Simulation summary

Task: estimate the r²SCAN result for InRh3 (space group P6_3/mmc).
Answer: lattice constant a 5.566 Å, lattice constant c 4.503 Å, density 11.64 g/cm³ and mean distance to the nearest neighbour 2.735 Å